Simulation summary

At the r²SCAN level, SiGe3C (Imm2) shows a D_calc of 4.907 g/cc, a ⟨d_NN⟩ of 2.139 Å, an a of 3.655 Å, a b lattice parameter of 18.61 Å, a c lattice constant of 5.132 Å and a ⟨d_NN⟩ (Si site, 8-fold coordination) of 3.014 Å.